| compound | case | theory | remark | result |
|---|---|---|---|---|
| the reaction AlH2(N(CH3)2)* → AlH(N(CH3)2)* + H* on Mo(110) | - | rev-vdW-DF2 | this method missed its lab check | E_TS − E_IS, with the adsorbed reactant as initial state 0.02 eV; apparent activation barrier, referenced to the gas-phase reactant -3.16 eV |
| reaction RuO(chd)* → Ru(chd)* + O* on Ru(10-11) | chd: 1,3-cyclohexadiene | r2SCAN+rVV10//rev-vdW-DF2 | the same calculation in rev-vdW-DF2 missed its lab check | E_TS − E_IS, with the adsorbed reactant as initial state 0.47 eV |
| cleavage of NH* to H* + N* on Rh(111) predosed to a coverage of 6.0 NH/nm² | surface cell area 1.01 nm² | rev-vdW-DF2 | this method missed its lab check on clean surfaces' barriers; the layer rearranges into a higher form than its reference, and a lower one may exist | E_TS − E_IS, with the adsorbed reactant as initial state 1.15 eV; reverse activation barrier from the separately adsorbed products 1.06 eV; transition-state energy relative to that on the clean surface, both referenced to the gas phase 0.66 eV |
| reaction AlH2(Cp)* → AlH2* + (Cp)* on Al-terminated Al3Ti(110) | - | r2SCAN+rVV10//rev-vdW-DF2 | the same calculation in rev-vdW-DF2 missed its lab check; the saddle is mainly another motion than the bond's breaking | E_TS − E_IS, with the adsorbed reactant as initial state 0.87 eV; apparent activation barrier, referenced to the gas-phase reactant -1.58 eV |
| transfer of a cyclo[CH2CHCHCHCHCH] ligand from Ru(cyclo[CH2CHCHCHCHCH])(CO)3* to the Al-terminated RuAl(100) surface, leaving Ru(CO)3* | - | rev-vdW-DF2 | this method missed its lab check | E_TS − E_IS, with the adsorbed reactant as initial state 0.07 eV |
| adsorbed-state dissociation Rh(CH3C(O)CC(CH3)O)* → Rh* + CH3C(O)CC(CH3)O* on RhAl(110) terminated by both Al and Rh | - | rev-vdW-DF2 | this method missed its lab check | E_TS − E_IS, with the adsorbed reactant as initial state 0.19 eV |
| the reaction H2O* → OH* + H* on Al-terminated Al3Ta(110) | - | r2SCAN+rVV10//rev-vdW-DF2 | the same calculation in rev-vdW-DF2 missed its lab check | E_TS − E_IS, with the adsorbed reactant as initial state 0.58 eV; apparent activation barrier, referenced to the gas-phase reactant -0.06 eV |
| surface reaction CH2N_ads → HCN_ads + H_ads on single-crystal Ni(111) | - | RPBE//rev-vdW-DF2 | - | E_TS − E_IS, with the adsorbed reactant as initial state 0.99 eV |
| HCN* → CN* + H* step on the Al-terminated γ-TiAl(110) slab | - | optB88-vdW//rev-vdW-DF2 | the same calculation in rev-vdW-DF2 missed its lab check | E_TS − E_IS, with the adsorbed reactant as initial state 1.01 eV; apparent activation barrier, referenced to the gas-phase reactant -1.52 eV |
| surface reaction CH3N(C)CH2_ads → CH3N(C)CH_ads + H_ads on single-crystal Co(0001) | - | r2SCAN+rVV10//rev-vdW-DF2 | the same calculation in rev-vdW-DF2 missed its lab check | E_TS − E_IS, with the adsorbed reactant as initial state 0.49 eV |
| reaction W((CH3)3CN)2* → W(CH3C(CH2)(CH3)N)((CH3)3CN)* + H* on W(110) | - | rev-vdW-DF2 | this method missed its lab check | E_TS − E_IS, with the adsorbed reactant as initial state 0.68 eV |
| bond scission of adsorbed SiClN(CH3)2 that gives N(CH3)2* and SiCl* on the Si-terminated (10-12) surface of NbSi2 | - | r2SCAN+rVV10//rev-vdW-DF2 | the same calculation in rev-vdW-DF2 missed its lab check | E_TS − E_IS, with the adsorbed reactant as initial state 0.41 eV |
| scission of CNH* into CN* and H* on the (011) face of PtSi terminated by Si (axes b < a < c) | - | rev-vdW-DF2 | this method missed its lab check; the saddle is mainly another motion than the bond's breaking | E_TS − E_IS, with the adsorbed reactant as initial state 0.23 eV |
| surface reaction PH2_ads → PH_ads + H_ads on CoSi(100), Co/Si termination | - | RPBE//rev-vdW-DF2 | - | E_TS − E_IS, with the adsorbed reactant as initial state 0.32 eV |
| splitting of Ti(CH3)(NH2)Cl3* into Ti(CH3)Cl3* + NH2* on the mixed nitrogen/titanium-terminated TiN(100) surface | - | optB88-vdW//rev-vdW-DF2 | the same calculation in rev-vdW-DF2 missed its lab check | E_TS − E_IS, with the adsorbed reactant as initial state 1.15 eV |
| breakdown of surface-bound SiH3SiH2SiH2 to adsorbed SiH3SiH2 and SiH2 fragments on (010)-oriented ScSi (Sc/Si surface termination, unit cell edges c < a < b) | - | RPBE//rev-vdW-DF2 | the program warned about an electronic state | E_TS − E_IS, with the adsorbed reactant as initial state 0.85 eV |
| CHNH2* → NH2* + CH* on Si-terminated IrSi(011) (b < a < c) | - | rev-vdW-DF2 | this method missed its lab check | E_TS − E_IS, with the adsorbed reactant as initial state 0.52 eV |
| surface reaction CH2CN_ads → CHCN_ads + H_ads on single-crystal Cu(111) | - | optB88-vdW//rev-vdW-DF2 | the same calculation in rev-vdW-DF2 missed its lab check | E_TS − E_IS, with the adsorbed reactant as initial state 1.54 eV |
| dissociation of Ta(CH3O)2(NH)* into Ta(CH3O)2N* and H* on N-terminated ε-TaN(10-11) | - | rev-vdW-DF2 | this method missed its lab check | E_TS − E_IS, with the adsorbed reactant as initial state 0.97 eV |
| SiH3Cl* → SiH2Cl* + H* on O-precovered, Si-terminated tetragonal MoSi2(112) (12.1 O/nm²) | surface cell area 1.24 nm² | rev-vdW-DF2 | this method missed its lab check on clean surfaces' barriers; the surface itself rearranges; the layer has a lower arrangement that the search missed; may include a further rebuilding of the surface | E_TS − E_IS, with the adsorbed reactant as initial state 1.42 eV; reverse activation barrier from the separately adsorbed products 1.58 eV |
| reaction SiF* → F* + Si* on Ru/Si-terminated CsCl-type RuSi(110) | - | rev-vdW-DF2 | this method missed its lab check | E_TS − E_IS, with the adsorbed reactant as initial state 1.04 eV |
| the reaction CH2* → CH* + H* on Si/Ti-terminated C54-TiSi2(131) (axes a < b < c) | - | optB88-vdW//rev-vdW-DF2 | the same calculation in rev-vdW-DF2 missed its lab check | E_TS − E_IS, with the adsorbed reactant as initial state 0.83 eV |
| reaction Al(iPr-amd)I2* → Al(iPr-amd)I* + I* on Al-terminated θ-CuAl2(001) | iPr-amd: N,N'-diisopropylacetamidinate | optB88-vdW//rev-vdW-DF2 | the same calculation in rev-vdW-DF2 missed its lab check | E_TS − E_IS, with the adsorbed reactant as initial state 0.08 eV; apparent activation barrier, referenced to the gas-phase reactant -1.38 eV |
| scission of surface-bound CHOH into surface-bound CH and OH on Ir(111) | - | optB88-vdW//rev-vdW-DF2 | the same calculation in rev-vdW-DF2 missed its lab check | E_TS − E_IS, with the adsorbed reactant as initial state 0.62 eV |